Crystal	Space group	Functional	Volume per atom [Å^3/atom]
Cd₃O₆Te	R3̄	HSE06 hybrid DFT	13.6